Computed values

* Ba2ScVN4 (space group P4mm), -2.4% biaxial strain in the (100) plane: PET-OMAD-S (machine-learned potential) energy relative to the unstrained cell 6.083 meV/atom, mean in-plane stress, positive in tension -2.697 GPa
* SrEu2C18 (space group No. 123): PBE+U net moment 0.67 μB per atom
* SrCaTi2O6 (space group No. 63), -1% biaxial strain in the (001) plane: DFT-PBEsol (remark: doubtful) mean electron mass 0.62 electron masses
* FeCo3GeSi3 (space group No. 146): DFT-PBE density of states within about 0.2 eV of the Fermi level 0.612 states/eV per atom, spin polarisation near the Fermi level -61.13 %, largest spin moment on one atom 0.508 μB
* Pb3CrO4F (space group No. 140): PBE+U net moment 0.00 μB per atom
* α-GeTe, -0.8% biaxial strain in the (0001) plane: DFT-PBEsol strain normal to the (0001) plane 0.738 %
* Al3InP4 (space group P-43m): DFT (LDA) lowest optical phonon at the zone centre (negative if imaginary) 92.97 cm⁻¹
* PbCd2SSe2 (space group No. 164), +1.2% biaxial strain in the (0001) plane: WC lowest optical phonon at the zone centre (negative if imaginary) 62.43 cm⁻¹
* CoNi2Pd2 (space group No. 160), on the lattice of CoNi2Cu2: DFT-PBEsol mean distance to the nearest neighbour 2.413 Å, mean distance from the Pd site to its 12 nearest neighbours 2.493 Å
* PbZrO2Se (space group No. 99), +1% biaxial strain in the (100) plane: DFT (LDA) hole mass (harmonic mean over directions) 0.529 m_e, energy relative to the unstrained cell 1.686 meV/atom, mean in-plane stress, positive in tension 1.541 GPa
* LuScO2Br2 (space group No. 99): PBE+D3(BJ) calculated band gap 3.49 eV
* Cd7Ge (space group No. 123): PET-OMat-S (machine-learned potential) shear modulus (Hill average) 3.27 GPa, Young's modulus (Hill average) 9.57 GPa, elastic constant C11 59.89 GPa, elastic constant C12 28.09 GPa, elastic constant C13 37.57 GPa, elastic constant C33 57.66 GPa
* Sc3InGa2N6 (space group No. 156): DFT-r2SCAN static permittivity 44.0
* SiGe (space group No. 51), -0.5% biaxial strain in the (001) plane: GFN1-xTB (tight binding) lowest optical phonon at the zone centre (negative if imaginary) 82.65 cm⁻¹
* FeCoSi (space group No. 164), +1.2% biaxial strain in the (0001) plane: DFT-PBE strain normal to the (0001) plane -0.706 %
* Ga2Al2As3Bi (space group No. 6), -0.5% uniaxial strain along [100]: GFN1-xTB (tight binding) volume 26.3 Å³ per atom